Within r2SCAN, Sr3Ir2Sn4 (space group C2/m) is found to have an average interband ε₂ between 800 and 2500 nm of 23.